Computed values

According to ωB97X-D3(BJ), gaseous IrH(SiHCl2)(acac)(CO)2 (acac: acetylacetonate) has a permanent dipole moment of 5.78 D.
According to ωB97M-V without VV10//ωB97X-D3(BJ), gaseous Hf(NMe2)2(OH) (name: bis(dimethylamido)(hydroxo)hafnium) has a total dipole moment of 0.63 D.
At the ωB97X-D3(BJ) level, gaseous Mo(NH2NH)Cl4 shows a permanent dipole moment of 4.89 D.
At the ωB97M-V without VV10//ωB97X-D3(BJ) level, gaseous Ta(NtBu)(NMe2) (name: (tert-butylimido)(dimethylamido)tantalum) shows a total dipole moment of 2.38 D.
At the PBE0-D3(BJ) level, gaseous MgCl(NHMe) shows a permanent dipole moment of 2.14 D, a HOMO level of -6.09 eV, a calculated HOMO-LUMO energy gap of 4.77 eV, a ZPE of 142.8 kJ mol⁻¹, a standard molar entropy at 298 K of 330 J/(mol K) and a harmonic frequency of the strongest IR band of 2980 cm^-1.
According to scalar-relativistic r²SCAN, the fluorine–chlorine neutral-atom pair in isolation (lowest-energy state found, μ > 0 for Cl(δ+) polarity) has an electric dipole moment at an internuclear distance of 1.4 Å of -0.14 D and an electric dipole moment at an internuclear distance of 1.5 Å of 0.30 D.
At the ωB97X-D3(BJ) level, gaseous Pt(CH3O)(acac) (acac: acetylacetonate) shows a permanent dipole moment of 4.67 D.
At the scalar-relativistic r²SCAN level, an isolated pair of neutral Mn and Hf atoms (lowest electronic state found, positive if the Hf end is positive) shows an electric dipole moment at an internuclear distance of 0.3 Å of -0.07 D, an electric dipole moment at an internuclear distance of 0.35 Å of 0.82 D, an electric dipole moment at an internuclear distance of 0.4 Å of 0.50 D, an electric dipole moment at an internuclear distance of 0.45 Å of -2.47 D, an electric dipole moment at an internuclear distance of 0.5 Å of 0.47 D and an electric dipole moment at an internuclear distance of 0.6 Å of 1.70 D.
According to PBE0-D3(BJ), gaseous BBr3(AsH3) has a permanent dipole moment of 5.14 D, a HOMO level of -7.58 eV, a calculated HOMO-LUMO energy gap of 6.52 eV, a ZPE of 81.4 kJ mol⁻¹, a standard molar entropy at 298 K of 397 J/(mol K) and a harmonic frequency of the strongest IR band of 686 cm^-1.
According to PBE0-D3(BJ), gaseous [Ti(CF3)4]2 (remark: a species has a lower, rearranged form) has a permanent dipole moment of 0.68 D, a HOMO level of -8.89 eV, a calculated HOMO-LUMO energy gap of 5.64 eV, a ZPE of 288.1 kJ mol⁻¹, a standard molar entropy at 298 K of 891 J/(mol K) and a harmonic frequency of the strongest IR band of 1261 cm^-1.
According to PBE0-D3(BJ), gaseous Fe(CO)5 has a permanent dipole moment of 0.00 D, a HOMO level of -7.35 eV, a calculated HOMO-LUMO energy gap of 6.21 eV, a ZPE of 114.2 kJ mol⁻¹, a standard molar entropy at 298 K of 425 J/(mol K) and a harmonic frequency of the strongest IR band of 2108 cm^-1.
At the ωB97X-D3(BJ) level, gaseous WH2CpI shows a permanent dipole moment of 2.96 D.
According to scalar-relativistic r²SCAN, an isolated pair of neutral Cu and Ga atoms (lowest electronic state found, positive if the Ga end is positive) has an electric dipole moment at an internuclear distance of 0.25 Å of -1.27 D, an electric dipole moment at an internuclear distance of 0.3 Å of 0.26 D, an electric dipole moment at an internuclear distance of 0.35 Å of 0.16 D, an electric dipole moment at an internuclear distance of 0.4 Å of 0.14 D, an electric dipole moment at an internuclear distance of 0.45 Å of 0.27 D and an electric dipole moment at an internuclear distance of 0.5 Å of 1.48 D.
At the PBE0-D3(BJ) level, gaseous Zr(SiCl3)Cl3 shows a permanent dipole moment of 2.17 D, a HOMO level of -7.99 eV, a calculated HOMO-LUMO energy gap of 4.69 eV, a ZPE of 25.0 kJ mol⁻¹, a standard molar entropy at 298 K of 486 J/(mol K) and a harmonic frequency of the strongest IR band of 563 cm^-1.
According to scalar-relativistic r²SCAN, an isolated pair of neutral Sn and Xe atoms (lowest electronic state found, positive if the Xe end is positive) has an electric dipole moment at an internuclear distance of 2.4 Å of 3.47 D, an electric dipole moment at an internuclear distance of 2.6 Å of 2.98 D, an electric dipole moment at an internuclear distance of 2.8 Å of 2.51 D, an electric dipole moment at an internuclear distance of 3 Å of 2.06 D and an electric dipole moment at an internuclear distance of 3.25 Å of 1.56 D.
According to ωB97M-V without VV10//ωB97X-D3(BJ), gaseous CrCl3 (name: chromium trichloride) has a total dipole moment of 0.81 D.
According to ωB97M-V without VV10//ωB97X-D3(BJ), gaseous ZnMe2(NCMe) (name: (acetonitrile)dimethylzinc) has a total dipole moment of 6.15 D.
According to scalar-relativistic r²SCAN, the xenon–barium neutral-atom pair in isolation (lowest-energy state found, μ > 0 for Ba(δ+) polarity) has an electric dipole moment at an internuclear distance of 3.75 Å of -2.56 D, an electric dipole moment at an internuclear distance of 4 Å of -2.13 D and an electric dipole moment at an internuclear distance of 4.4 Å of -1.39 D.
According to PBE0-D3(BJ), gaseous [Sr(NMe2)2]2 has a permanent dipole moment of 9.49 D, a HOMO level of -4.01 eV, a calculated HOMO-LUMO energy gap of 2.65 eV, a ZPE of 836.8 kJ mol⁻¹, a standard molar entropy at 298 K of 699 J/(mol K) and a harmonic frequency of the strongest IR band of 2867 cm^-1.
At the rev-vdW-DF2 level, gaseous CuC9H20N3, the monomer of Cu2(iPr-guan)2 (from the crystal with space group C2221, 2 formula units per primitive cell) shows a total dipole moment of 1.52 D.
At the ωB97M-V without VV10//ωB97X-D3(BJ) level, gaseous InH(OH2) (name: aquahydridoindium) shows a total dipole moment of 2.15 D.
According to scalar-relativistic r²SCAN, an isolated pair of neutral Co and Rh atoms (lowest electronic state found, positive if the Rh end is positive) has an electric dipole moment at an internuclear distance of 0.3 Å of -0.27 D, an electric dipole moment at an internuclear distance of 0.35 Å of 1.94 D, an electric dipole moment at an internuclear distance of 0.4 Å of 2.14 D, an electric dipole moment at an internuclear distance of 0.45 Å of 2.42 D, an electric dipole moment at an internuclear distance of 0.5 Å of 3.72 D and an electric dipole moment at an internuclear distance of 0.6 Å of 0.97 D.
According to scalar-relativistic r²SCAN, an isolated pair of neutral Na and Ca atoms (lowest electronic state found, positive if the Ca end is positive) has an electric dipole moment at an internuclear distance of 2.6 Å of -0.62 D, an electric dipole moment at an internuclear distance of 2.8 Å of -0.89 D, an electric dipole moment at an internuclear distance of 3 Å of -1.02 D and an electric dipole moment at an internuclear distance of 3.25 Å of -1.10 D.
According to scalar-relativistic r²SCAN, an isolated pair of neutral Ru and Cd atoms (lowest electronic state found, positive if the Cd end is positive) has an electric dipole moment at an internuclear distance of 2.4 Å of 0.00 D and an electric dipole moment at an internuclear distance of 2.6 Å of 0.15 D.